Computed values

- BeGeSi₂₉N₄₀ (space group P1): DFT-r2SCAN density 3.30 g/cm³, cohesive energy 5.93 eV/atom
- SrPr2Lu2O7 (space group P21): DFT-r2SCAN density 7.49 g/cm³, energy above competing phases 31 meV/atom
- KNaCa2Gd4Al2Ti2O16 (space group Cmm2): DFT-r2SCAN density 5.65 g/cm³, energy above competing phases 24 meV/atom, cohesive energy 6.35 eV/atom
- YMgWO5 (space group Pbam): DFT-r2SCAN density 6.50 g/cm³, energy above competing phases 61 meV/atom, cohesive energy 6.47 eV/atom
- sodium lithium germanide (NaLiGe) (space group R3̄m): r2SCAN+rVV10 density 2.69 g/cm³, energy above competing phases 15 meV/atom, cohesive energy 2.53 eV/atom, states at Fermi level 0.17 per eV per atom
- CsNi12N4 (space group P4/mmm): DFT-r2SCAN density 5.81 g/cm³, energy above competing phases 105 meV/atom, cohesive energy 4.39 eV/atom, states at Fermi level 0.42 per eV per atom
- silver tantalum fluoride (AgTaF₆) (space group P4₂/mcm): DFT-r2SCAN density 5.68 g/cm³, energy above competing phases -41 meV/atom, cohesive energy 4.95 eV/atom
- BiIn2O2F5 (space group Cmc21): r2SCAN+rVV10 density 7.27 g/cm³, energy above competing phases 54 meV/atom, cohesive energy 4.23 eV/atom
- CdHSF (space group P6₃mc): r2SCAN+rVV10 density 3.54 g/cm³, energy above competing phases 145 meV/atom, cohesive energy 2.99 eV/atom
- hafnium aluminum carbide (Hf₁₂Al₄C₉) (space group P3̄1m): DFT-r2SCAN density 10.81 g/cm³, energy above competing phases 89 meV/atom, cohesive energy 7.21 eV/atom, states at Fermi level 0.23 per eV per atom
- Pr₄Ru₃Rh₁₂Hg₉B₈ (space group P6mm): DFT-r2SCAN density 11.03 g/cm³, energy above competing phases 60 meV/atom, states at Fermi level 0.44 per eV per atom
- mercury tin selenide (HgSn₁₂Se₂₄) (space group R3̄): DFT-PBEsol density 5.92 g/cm³, energy above competing phases 22 meV/atom, states at Fermi level 0.29 per eV per atom